According to r²SCAN, B1 C1 K1 in P-6m2 has a lowest Γ-point phonon frequency excluding acoustic modes (imaginary reported as negative) of 180.6 1/cm. At the r2SCAN+D3(BJ) level, SnPt2Se6 in P-3m1 shows a lowest Γ-point phonon frequency excluding acoustic modes (imaginary reported as negative) of 21.05 1/cm. According to r²SCAN, CdHe2HfF6 in Fm-3m (on the lattice of CdHe2TiF6) has a lowest Γ-point phonon frequency excluding acoustic modes (imaginary reported as negative) of -104.5 1/cm, an average ε∞ of 2.090, an isotropically averaged refractive index n(λ → ∞) of 1.446 and a refractive index difference ne − no of 0.000. At the r²SCAN level, barium tetrafluorostannate in Amm2 shows a lowest Γ-point phonon frequency excluding acoustic modes (imaginary reported as negative) of 90.81 1/cm, an average ε∞ of 2.646 and an isotropically averaged refractive index n(λ → ∞) of 1.627. At the PET-OMat-S (machine-learned potential) level, Mg3La3AlGa2Si3 in C2 shows a lowest Γ-point phonon frequency excluding acoustic modes (imaginary reported as negative) of 59.18 1/cm. According to HSE12s, Ag1 Si2 Sr1 Zn1 in I-4m2 has a lowest Γ-point phonon frequency excluding acoustic modes (imaginary reported as negative) of 87.38 1/cm. According to r2SCAN+D3(BJ)-ATM, K2Cu2SSe in Amm2 has a lowest Γ-point phonon frequency excluding acoustic modes (imaginary reported as negative) of 34.10 1/cm, an average ε∞ of 4.361 and an isotropically averaged refractive index n(λ → ∞) of 2.088. At the GGA-PBEsol level, 15R-zinc(II) sulfide in R3m (under uniaxial strain of +3.6% in the [11-20] direction, other dimensions fixed) shows a lowest Γ-point phonon frequency excluding acoustic modes (imaginary reported as negative) of 48.20 1/cm, an average ε∞ of 6.058 and an isotropically averaged refractive index n(λ → ∞) of 2.461. In the lab, unstrained ZnS (phase not stated) shows a refractive index of 2.35 (nominal, over 0.4-20 um). In the lab, unstrained ZnS (zincblende, F-43m) shows an electronic permittivity of 5.07.